Simulation summary

Task: estimate the GGA-PBEsol result for Ta4Nb4CP7 (space group Imm2).
Answer: energy of mixing ΔE_mix (reference states: TaNbP2 and TaNbC2, both in space group Pmm2) 59.69 meV atom⁻¹